DFT results

## Ta2MoTcNi2B4 (Pmm2)
DFT-r2SCAN results
phonon-limited resistivity at 300 K along the best direction in r2SCAN: 32.74 μΩ cm
ratio of the highest to the lowest resistivity by direction in r2SCAN: 3.39
phonon-limited resistivity at 77 K by Ziman's formula in r2SCAN: 4.75 μΩ cm
rise of the phonon-limited resistivity with temperature at 300 K in r2SCAN: 0.420 % per K
Drude lifetime of the electrons at 300 K in r2SCAN: 13.1 fs
plasma energy in r2SCAN: 2.75 eV

## Ag2 Al1 B1 Se4 (I-4)
DFT-r2SCAN results
remark: without LO-TO splitting
highest zone-center phonon: 538 cm-1

## Ba1 Bi1 Cs1 (P4/nmm)
DFT-r2SCAN results
shear modulus: 5 GPa
Young's modulus: 13 GPa

## Ga2As2HBr (P3m1)
an independent-particle absorption spectrum (r²SCAN, shifted to HSE06's gap) results
calculated height of the onset of absorption above the band gap: 0.07 eV
birefringence at 589 nm: 0.532
refractive index at 589 nm: 2.99

## YWN3 (Pnma)
DFT-HSE06 results
calculated least direct gap: 3.20 eV

## Ba2 N8 Si5(112) surface (Pmn21)
DFT-r2SCAN results
remark: may be polar
surface energy: 1.9 J/m2

## Sb2 Se1 Sr4 (Cc), carriers: both
DFT-HSE06 results
least vertical distance from the holes' band to the next, near its edge, in HSE06: 0.08 eV
greater of the two carriers' density-of-states masses in HSE06: 0.41 mₑ

## La5 Rh3 (P4/ncc)
DFT-r2SCAN results
spin polarisation of the current, negative for the minority spin: 0.00 %
lowest plasma frequency of any direction: 1.50 eV
highest plasma frequency of any direction: 2.11 eV
resistivity times mean free path: 38.1 10⁻¹⁶ Ω m²
resistivity times mean free path, along the best axis: 28.5 10⁻¹⁶ Ω m²
resistivity times mean free path, along the worst axis: 45.8 10⁻¹⁶ Ω m²

## Ni2Cu5Al (P4/mmm)
DFT-r2SCAN results
magnetic moment: 0.0 μB/atom

## Br1 Cl3 Ge1 Na2 (Cm)
r²SCAN+rVV10 results
density: 2.82 g/cm³
energy above competing phases: 23 meV/atom
cohesive energy: 3.21 eV/atom

## O7 Ti2 Tl2 (P21/c)
DFT-r2SCAN results
calculated least direct gap: 1.21 eV

## Ga2SnSe3 (P63mc)
HISS results
calculated band gap by HISS: 1.59 eV
calculated excess of the least direct gap over the band gap by HISS: 0.30 eV